DFT results

[transition-state theory on r2SCAN+rVV10 (no better than guessing on published processes)] clean W(110) compared with amorphous SiO2 with an OH density of 4.1 nm⁻², initial uptake of trimethylaluminium after the inhibitor acetic acid (100 Pa; a full layer wherever it stays), at 10 Pa precursor (remark: this method missed its lab check on sticking probabilities; first steps on ideal surfaces, not a film's selectivity; one patch of a glass that a learned potential made; the limits are for a further step that takes 1 s or no time; the slab has a lower form; this approach missed its lab check on selectivity; uptake on SiO2 may be too low; uptake on W(110) is rough): lower bound on the uptake rate on W(110) relative to that on SiO2 at 150 °C, as log10 = -25.0, lower bound on the uptake rate on W(110) relative to that on SiO2 at 250 °C, as log10 = -20.0, upper limit of the common logarithm of the uptake rate on W(110) divided by that on SiO2, 150 °C = 3.5, upper limit of the common logarithm of the uptake rate on W(110) divided by that on SiO2, 250 °C = -14.0